DFT results

amorphous InGaZnO4, Zn atom (neighbours O at 1.94, 1.95 and 2.02 Å; H at 1.66 Å; nearest metal Zn at 2.93 Å; 1.66 Å from the defect) at an O vacancy holding two H (charge 0; as two H on metals; the missing O was bonded to 3 In and 1 Zn; nearest metals In at 2.1 Å, In at 2.3 Å, Zn at 2.3 Å, In at 2.4 Å and Zn at 2.9 Å)
functional: LAK on r2SCAN geometries
remark: such values missed their lab check; a learned potential made the glass; includes a lasting rearrangement of the glass
nuclear quadrupole coupling constant C_Q of ⁶⁷Zn: -16.1 MHz
asymmetry ηQ of the quadrupole coupling tensor: 0.81

amorphous In-Ga-Zn oxide (In:Ga:Zn = 1:1:2), Zn atom (bonded to 4 O; 3.29 Å from the defect) at interstitial H (charge -1; as a hydroxyl; nearest metals In at 2.5 Å, In at 2.6 Å, In at 2.8 Å, Zn at 2.8 Å and Ga at 3.0 Å)
functional: LAK on r2SCAN geometries
remark: such values missed their lab check; a learned potential made the glass; metals trap two of the electrons, and in HSE06 such forms are almost never as stable as charge +1; includes a lasting rearrangement of the glass; the sign means little, as η is near 1
nuclear quadrupole coupling constant C_Q of ⁶⁷Zn: 43.7 MHz

In-Ga-Zn oxide (amorphous, 1:3:6 metal atomic ratio), Zn atom (neighbours O at 1.96, 1.98, 2.01 and 2.05 Å; nearest metal Zn at 3.05 Å; 2.05 Å from the defect) at an O vacancy (charge +2; the missing O was bonded to 1 Ga and 3 Zn; nearest metals Zn at 2.1 Å, Zn at 2.4 Å, Ga at 2.5 Å, Ga at 2.9 Å and Zn at 3.2 Å)
functional: LAK on r2SCAN geometries
remark: such values missed their lab check; a learned potential made the glass; the structure isn't a minimum in HSE06; includes a lasting rearrangement of the glass; the sign means little, as η is near 1
nuclear quadrupole coupling constant C_Q of ⁶⁷Zn: -12.8 MHz
asymmetry ηQ of the quadrupole coupling tensor: 0.99

In-Ga-Zn oxide (amorphous, 5:1:6 metal atomic ratio), Zn atom (bonded to 4 O; 3.13 Å from the defect) at interstitial H (charge -1; as H on metal; nearest metals Zn at 1.7 Å, In at 2.0 Å, In at 2.8 Å, In at 3.0 Å and Zn at 3.1 Å)
functional: DFT (r2SCAN)
remark: such values missed their lab check; a learned potential made the glass; usually not the lowest form at this charge
nuclear quadrupole coupling constant C_Q of ⁶⁷Zn: 18.0 MHz
asymmetry ηQ of the quadrupole coupling tensor: 0.85

In-Ga-Zn oxide (amorphous, 2:1:1 metal atomic ratio), Zn atom (bonded to 4 O; 3.81 Å from the defect) at interstitial H (charge -1; as H on metal; nearest metals Zn at 1.6 Å, In at 2.1 Å, Ga at 2.7 Å, Zn at 2.8 Å and In at 3.2 Å)
functional: LAK on r2SCAN geometries
remark: such values missed their lab check; a learned potential made the glass; usually not the lowest form at this charge
nuclear quadrupole coupling constant C_Q of ⁶⁷Zn: -38.0 MHz

a-GaZnO (Ga:Zn = 1:1), Zn atom (bonded to 4 O; 3.83 Å from the defect) at an O vacancy (charge 0; the missing O was bonded to 2 Ga and 2 Zn; nearest metals Ga at 1.4 Å, Ga at 1.6 Å, Zn at 2.3 Å, Zn at 2.8 Å and Zn at 2.9 Å)
functional: DFT (r2SCAN)
remark: such values missed their lab check; a learned potential made the glass
nuclear quadrupole coupling constant C_Q of ⁶⁷Zn: -17.2 MHz
asymmetry ηQ of the quadrupole coupling tensor: 0.63

a-InZnO (In:Zn = 1:3), Zn atom (bonded to 4 O; 3.06 Å from the defect) at an O vacancy holding two H (charge +2; as one H on metal and a hydroxyl; the missing O was bonded to 2 In and 2 Zn; nearest metals Zn at 1.8 Å, Zn at 2.3 Å, In at 2.5 Å, In at 2.6 Å and Zn at 2.8 Å)
functional: DFT (r2SCAN)
remark: such values missed their lab check; a learned potential made the glass
nuclear quadrupole coupling constant C_Q of ⁶⁷Zn: 26.8 MHz
asymmetry ηQ of the quadrupole coupling tensor: 0.61